DFT results

According to r2SCAN meta-GGA, the (110) surface plane of Pd4 Rh1 Y5 [P4/mmm] (film 4.9 angstroms in thickness) has a work function φ of 2.99 eV. According to r2SCAN+SOC, the (110) surface plane of half-Heusler CaAuBi (film 14.5 angstroms in thickness) has a work function φ of 3.46 eV. According to PET-OMat-S (machine-learned potential), As3 In5 Sn1 Te1 [P1] has a V/N of 32.7 Å^3/atom. According to r2SCAN meta-GGA, the (100) surface plane of Ni6 Sn1 Te2 [I4mm] (film 7.5 angstroms in thickness) has a density of electronic states g(E) within roughly 0.2 eV on either side of the Fermi level of 0.782 states/eV per atom.